{"formula": "reaction Ni(tmeda)Cl* → NiCl* + tmeda* on Al/Ni-terminated NiAl(110)", "case": "tmeda: tetramethylethylenediamine", "xc": "harmonic transition-state theory on r2SCAN+rVV10//rev-vdW-DF2", "remark": "the same calculation in rev-vdW-DF2 missed its lab check on barriers", "log10 k_fwd (s⁻¹) at 200 °C": 5.4, "log10 k_fwd (s⁻¹) at 300 °C": 6.8, "log10 k_fwd (s⁻¹) at 400 °C": 7.8, "log10 of the reverse reaction rate per site in s⁻¹ at unit coverages and 300 °C": 10.0}